DFT results

According to PET-MAD-S 1.6 (machine-learned potential), CsRbPb2Br6 (cesium rubidium lead bromide) (space group P4/mmm) (remark: without LO-TO splitting) has a top zone-centre optical mode of 164 cm-1.
At the PET-MAD-S 1.6 (machine-learned potential) level, W3CrO12 (tungsten chromium oxide) (space group Pmm2) (remark: without LO-TO splitting) shows a top zone-centre optical mode of 1024 cm-1.